(0001) t-tellurium surface, d_slab = 6.0 Å / HSE06 / ionization potential 5.64 eV [expt.: Te (P3121): ionisation energy = 4.9 eV (photoemission threshold)]
trigonal SnZrHfSe6 in No. 156, Vac_{Sn}^0, supercell size: 36 atoms, reference: pure elements / PET-OMat-S+D3(BJ) (machine-learned potential) / ΔE_f 4.59 eV
Ga3P2As in Cm, (010) surface, 11.7 Å film / PBE0@PBE / computed smallest valence-to-conduction band gap at the same k-point 2.969 eV
(11-20) trigonal CdMgS2 surface in No. 156, d_slab = 8.2 Å / PET-OMAD-S (machine-learned potential) / γ_surf 0.47 J/m^2
ZB indium arsenide, Mg_{In}, 25% Mg doping / r2SCAN (remark: doubtful) / total spin moment m_s of the cell 0.344 μ_B / largest local magnetic moment (spin contribution) 0.043 μ_B
Mg4Zn3O7 in C2/m, N substituting for O (site 4 of 4), 1 in 21 / PBE / total spin moment m_s of the cell 1 μ_B / largest local magnetic moment (spin contribution) 0.314 μ_B
SnPb3Se2Te2 in C2/m, (100) surface, 7.2 Å film / vdW-DF-C09 (remark: doubtful: it includes the strain energy of another functional's geometry) / γ_surf 0.63 J/m^2
trigonal AlGa3P4 in No. 156 / PBEsol / lattice parameter a 3.839 Å / c-axis length 12.65 Å